Computed values

Within r²SCAN+rVV10 with HSE06 band edges, Ir (001) bonded to BeO (112̄0) (wurtzite type) is found to have an Ec − EF at the interface of 5.60 eV. Within r²SCAN+rVV10 with HSE06 band edges, a tetragonal TaO₂ (100)/orthorhombic SnS (100) stack (remark: this method failed a lab check: a barrier's change between two metals on one substrate) is found to have an Ec − EF at the interface of 1.09 eV and an EF − Ev at the interface of 0.137 eV. I4/mmm In(101) on Fm-3m BaO(100) was studied in r²SCAN+rVV10 (remark: this method failed a lab check: work of separation), where its work of separation (WoS) equals 0.660 J/m2. the hexagonal Cd (0001)/cubic Be₂C (111) interface, fit 2 was studied in r²SCAN+rVV10 (remark: this method failed a lab check: work of separation), where its work of separation (WoS) equals 0.733 J/m2. SnSe monolayer supported on Bi (0001) was studied in r²SCAN+rVV10 with HSE06 band edges (remark: this method failed a lab check: a barrier's change between two contacts, against spectra), where its Ec − EF at the interface equals 0.798 eV and its EF − Ev at the interface equals 0.747 eV. a tetragonal CuInS₂ (101)/orthorhombic YCuS₂ (100) junction was studied in r²SCAN+rVV10 with HSE06 band edges, where its valence band offset of CuInS₂ with respect to YCuS₂ equals 0.645 eV and its conduction band offset of CuInS₂ with respect to YCuS₂ equals -0.818 eV. a cubic AlP (110)/monoclinic Al₂O₃ (100) junction was studied in r²SCAN+rVV10 with HSE06 band edges, where its valence band offset of AlP with respect to Al₂O₃ equals 2.60 eV and its conduction band offset of AlP with respect to Al₂O₃ equals -1.77 eV. Within r²SCAN+rVV10 with HSE06 band edges, a rhombohedral Cs₂O (101̄4)/cubic KMnF₃ (100) junction is found to have a valence band offset of Cs₂O with respect to KMnF₃ of 1.23 eV and a conduction band offset of Cs₂O with respect to KMnF₃ of -1.58 eV. Within r²SCAN+rVV10, the monoclinic MoTe₂ (001)/cubic CaSe (100) interface, fit 2 is found to have a shortest film–substrate distance of 3.47 angstrom and a potential step due to the interface dipole of 0.210 eV. Within DFT (r2SCAN), tetragonal Ti₃Si (No. 86) is found to have a G of 71 GPa and an elastic modulus of 182 GPa. tetragonal CaCdAsF (No. 129) was studied in HSE06 with spin-orbit coupling where it matters, averaged at 300 K, over all directions, where its ⟨mh*⟩ (HSE06) equals 0.60 m_0. W (110) bonded to TaN-terminated TaN (0001) (ε-TaN structure) was studied in r²SCAN+rVV10, where its interfacial cleavage energy equals 4.01 J/m2, its work of adhesion Wad (at most 2γ_metal) equals 4.01 J/m2, its Young–Dupré contact angle equals 88.6 degrees and its interface distance d_int equals 1.89 angstrom. Within r²SCAN+rVV10 with HSE06 band edges, a tetragonal GeO₂ (100)/monoclinic ScTaO₄ (110) junction is found to have a valence band offset of GeO₂ with respect to ScTaO₄ of 0.720 eV and a conduction band offset of GeO₂ with respect to ScTaO₄ of -1.32 eV. the cubic ZnSe (110)/cubic C (110) interface, fit 2 was studied in r²SCAN+rVV10, where its shortest film–substrate distance equals 2.00 angstrom. Within DFT (r2SCAN), orthorhombic Ta₂N₃F (No. 38) is found to have an average volume per atom of 13 Å³/atom. Within r²SCAN+rVV10, the rhombohedral GeTe (112̄0)/orthorhombic YF₃ (010) interface is found to have a work of separation (WoS) of 0.222 J/m2, a shortest film–substrate distance of 2.89 angstrom and a potential step due to the interface dipole of 0.0971 eV. Within r²SCAN+rVV10, Fm-3m Cu(110) on P42/mnm V8N(100) is found to have a work of separation (WoS) of 4.19 J/m2, a shortest film–substrate distance of 2.41 angstrom and a Φ(Cu) − Φ(V₈N) of -0.276 eV. Fm-3m BaO(100) on Ibam SiS2(110), fit 2 was studied in r²SCAN+rVV10, where its work of separation (WoS) equals 0.227 J/m2, its shortest film–substrate distance equals 3.42 angstrom and its potential step due to the interface dipole equals -0.286 eV. the cubic HgF₂ (111)/cubic Si (111) interface was studied in r²SCAN+rVV10, where its work of separation (WoS) equals 2.83 J/m2, its shortest film–substrate distance equals 1.63 angstrom and its potential step due to the interface dipole equals 2.05 eV. P63/m Si3N4(0001) on F-43m GaP(111)A, fit 2 was studied in r²SCAN+rVV10, where its work of separation (WoS) equals 2.25 J/m2, its shortest film–substrate distance equals 1.91 angstrom and its potential step due to the interface dipole equals 1.53 eV. the orthorhombic YGe (001)/cubic C (110) interface, fit 3 was studied in r²SCAN+rVV10, where its shortest film–substrate distance equals 2.09 angstrom. Within r²SCAN+rVV10 with HSE06 band edges, a cubic BaSnO₃ (100)/tetragonal PrOBr (001) junction, fit 2 (remark: 4f levels left out) is found to have a valence band offset of BaSnO₃ with respect to PrOBr of 1.30 eV and a conduction band offset of BaSnO₃ with respect to PrOBr of -1.49 eV. In0.125Ga0.875As0.25Sb0.75/Al0.75Ga0.25As0.0625Sb0.9375 on InAs(001) was studied in HSE06+SOC, where its conduction band offset of Al₀.₇₅Ga₀.₂₅As₀.₀₆₂₅Sb₀.₉₃₇₅ with respect to In₀.₁₂₅Ga₀.₈₇₅As₀.₂₅Sb₀.₇₅ equals 0.752 eV, its valence band offset of In₀.₁₂₅Ga₀.₈₇₅As₀.₂₅Sb₀.₇₅ with respect to Al₀.₇₅Ga₀.₂₅As₀.₀₆₂₅Sb₀.₉₃₇₅ equals 0.276 eV, its theoretical energy gap of In₀.₁₂₅Ga₀.₈₇₅As₀.₂₅Sb₀.₇₅ equals 0.344 eV and its theoretical energy gap of Al₀.₇₅Ga₀.₂₅As₀.₀₆₂₅Sb₀.₉₃₇₅ equals 1.37 eV. the cubic Fe (110)/cubic BP (110) interface, fit 2 was studied in r²SCAN+rVV10, where its shortest film–substrate distance equals 2.01 angstrom and its potential step due to the interface dipole equals -0.114 eV.